Calculated properties

Crystal & Symmetry & System & Method & Remark & Work function Φ [eV] \\
\hline
tetragonal BaIr2As2 & I4/mmm & (100) facet, d_slab = 6.1 Å & DFT (LDA) & - & 4.16 \\
cubic MgYAuAg & F-43m & (110) facet, d_slab = 7.3 Å & DFT-PBEsol & - & 3.50 \\
monoclinic NbNi2Te2Se & P21/m & free-standing 2D crystal, 1L & rVV10 & - & 4.80 \\
tetragonal RhPd3 & I4/mmm & (100) facet, d_slab = 5.8 Å & DFT-r2SCAN & doubtful & 4.92 \\
La3Zn2Al & - & thin (110)-oriented layer, approximately 13 Å thick, with In on the outermost Al sites & DFT-HSE06 & - & 3.11 \\
trigonal CoNi3Cu2 & P3m1 & (11-20) facet, d_slab = 6.2 Å & HISS & - & 4.21 \\
tetragonal YNbSi & I4/mmm & (001) facet, d_slab = 15.5 Å & DFT-PBEsol & - & 2.69 \\
tetragonal Hf2ZrNi & P4/mmm & (110) facet, d_slab = 8.9 Å & DFT-HSE06 & - & 3.67 \\
rhombohedral Y2BiTe & R-3m & (11-20) facet, d_slab = 4.4 Å & r2SCAN+D3(BJ)-ATM+SOC & - & 3.26 \\
tetragonal Rh3CuGa4 & I4/mmm & (100) facet, d_slab = 8.0 Å & DFT-r2SCAN & - & 4.71 \\
tetragonal Nb5AlSn2 & I4/mcm & (101) facet, d_slab = 6.9 Å & DFT-HSE06 & - & 3.98 \\
Sc2SiS & - & thin (11-20)-oriented layer, film thickness ~7 Å, {110}-oriented with respect to the parent cubic axes, Ga in place of the outermost Sc & DFT-HSE06 & - & 4.40 \\